Computed values

Crystal & Symmetry & System & Functional & Remark & Result \\
\hline
InSn & P4/nmm & 2 + 2 superlattice & PBEsol & - & mass density 7.458 g/cc; ⟨dNN⟩ 3.220 angstrom; lattice constant a 3.653 angstrom; c-axis length 7.793 angstrom; average distance from Sn to its 10 nearest neighbors 3.310 angstrom; average distance from In to its 10 nearest neighbors 3.329 angstrom \\
tetragonal Ta₂V & P4/mmm & - & LDA (VWN) & - & near-Fermi-level density of states (DOS, window half-width ≈ 0.4 eV) 1.512 states/eV per atom \\
CuIrAl4 & P4/mmm & 1 + 1 superlattice & r2SCAN & - & ΔEf -0.50 eV per atom \\
beta-Ti₃Au & Pm-3n & - & PBEsol & - & ΔEf -0.41 eV per atom \\
tetragonal Au₃InSb₂ & I4/mmm & - & SevenNet-0 (machine-learned potential) & doubtful: it relaxed to a cell whose proportions differ from the given one's by over 8% & mean atomic volume 23.8 Å^3/atom \\
ZrPdPtGe2 & I-4m2 & - & BEEF-vdW & - & ΔEf -0.49 eV per atom \\
orthorhombic VMoGe₄ & Cmmm & superlattice, 1/1 stacking & LDA & - & near-Fermi-level density of states (DOS, window half-width ≈ 0.4 eV) 0.380 states/eV per atom \\
FeCo2Pt2Pd3 & P4/nmm & 2 + 2 superlattice & MACE-MPA-0 (machine-learned potential) & - & bulk modulus K 198 GPa \\